Computed values

Within r2SCAN+U+rVV10, LiTl2MnBr5 (Cmc21, No. 36) is found to have a Tl 6s PDOS per atom integrated over occupied states of 1.9, a thallium 6s band centre (filled states only, valence band top at zero) of -3.69 eV, a Tl 6p PDOS per atom integrated over occupied states of 0.8, a Mn 3d PDOS per atom integrated over occupied states of 5.2, a manganese 3d band centre (filled states only, valence band top at zero) of -3.74 eV and a Br 4p PDOS per atom integrated over occupied states of 5.5. Within r2SCAN meta-GGA, Mg6AgAl2 (P-62m) is found to have an Ag 4d PDOS per atom integrated over occupied states of 9.9, an E_F-referenced center of mass of the occupied Ag 4d partial DOS of -5.66 eV, an Al 3p PDOS per atom integrated over occupied states of 3.3 and an E_F-referenced center of mass of the occupied Al 3p partial DOS of -2.67 eV.